{"formula": "single Co atom on free-standing ML 1H-WS2 with one empty S column", "case": "where it lands, in a periodic sheet of 79 atoms", "xc": "r2SCAN+rVV10", "HOMO energy relative to the vacuum level on the atom's side [eV]": -5.24, "LUMO energy relative to the vacuum level on the atom's side [eV]": -4.32}
{"formula": "the reaction Al(CH3)3I* + ScI2* → Al(CH3)2I* + Sc(CH3)I2* on Al/Sc-terminated Al3Sc(111)", "xc": "rev-vdW-DF2", "remark": "this method puts whole depositions too far uphill; an adsorbate has partly split", "energy change of the surface reaction, each species adsorbed on its own [eV]": -0.57}